Computed values

Compound  Method  Remark  Thermochemical threshold Eth(0 K) [eV]
gas-phase dissociative attachment (e + SbH2(SiH3) → SiH3⁻ + SbH2)  CCSD(T)//ωB97X-D3(BJ)  not checked against measurements  1.03
H⁻ formation from gaseous SiH(OH)3 by electron-induced ion-pair dissociation, leaving Si(OH)3⁺  CCSD(T)//ωB97X-D3(BJ)  not checked against measurements  10.13
gas-phase dissociative electron attachment e⁻ + AsCl2(OEt) → AsCl2 + OEt⁻  CCSD(T)//ωB97X-D3(BJ)  not checked against measurements  1.63
gas-phase dissociative electron attachment e⁻ + PO(OMe)2 → PO(OMe) + OCH3⁻  CCSD(T)//ωB97X-D3(BJ)  not checked against measurements  0.32